compound	symmetry	system	method	remark	formation energy [eV]
rhombohedral BaSrNCl	R3m, rhombohedral	neutral O at an interstitial site, pure-element reservoirs, 28-atom supercell	r2SCAN meta-GGA	-	-2.72
tetragonal RbKCd2As2	P4mm, tetragonal	neutral K vacancy, pure-element reservoirs, 24-atom supercell	r2SCAN meta-GGA	-	1.75
Hf3RhCo2	P4/mmm	neutral Co-on-Hf antisite (8-fold site), 24-atom cell, from the pure elements	r2SCAN meta-GGA	-	1.72
CdZn7O8	Pmm2	neutral Zn vacancy (site 4 of 4), 32-atom cell, from the pure elements	DFT (PBEsol)	-	5.57
triclinic K2B2S7	P-1, triclinic	neutral S vacancy (site 3 of 4), pure-element reservoirs, 44-atom supercell	HSE06 hybrid DFT	doubtful: it includes the strain energy of another functional's geometry	0.60
tetragonal Ba2Au3Sn4Ge	P-4m2, tetragonal	neutral Sn vacancy (site 1 of 3), pure-element reservoirs, 30-atom supercell	AM05	doubtful: it includes the strain energy of another functional's geometry	1.41
rhombohedral Y2Rh3Si	R-3m, rhombohedral	neutral B at an interstitial site, pure-element reservoirs, 24-atom supercell	r2SCAN meta-GGA	-	1.29
monoclinic Sc7AlN8	P2/m, monoclinic	neutral Sc vacancy (site 1 of 5), pure-element reservoirs, 32-atom supercell	r2SCAN meta-GGA	-	9.99
PuAl2	Fd-3m	neutral Pu vacancy, 24-atom cell, Pu-rich	MACE-MPA-0 (machine-learned potential)	-	2.35
tetragonal ZnMnAsO	P4/nmm, tetragonal	neutral As vacancy, pure-element reservoirs, 32-atom supercell	r2SCAN meta-GGA	doubtful	0.87
tetragonal Y2Pd4Ga3Ge	P-4m2, tetragonal	neutral antisite Pd on the Ga sublattice (5-fold site), pure-element reservoirs, 30-atom supercell	DFT (PBEsol)	-	1.20
Ca5InSi2	Fmmm	neutral N interstitial, 32-atom cell, from the pure elements	MS0	doubtful: it includes the strain energy of another functional's geometry	-1.04
orthorhombic MnAu2	Pnma, orthorhombic	neutral He at an interstitial site, Au-rich case, periodic cell with 24 atoms	PET-OMat-S (machine-learned potential)	-	9.07
rhombohedral Cd7S6Se	R3m, rhombohedral	neutral S vacancy (site 4 of 6), pure-element reservoirs, 42-atom supercell	DFT-LDA	doubtful: it includes the strain energy of another functional's geometry	3.59
monoclinic Sr2Pt4Si3	C2, monoclinic	neutral antisite Sr on the Pt sublattice (4-fold site), pure-element reservoirs, 36-atom supercell	r2SCAN+SOC	doubtful: it includes the strain energy of another functional's geometry	2.27
C15 ZrFe2	Fd-3m	neutral Zr-on-Fe antisite, 24-atom cell, Fe-rich	MACE-MPA-0 (machine-learned potential)	-	2.53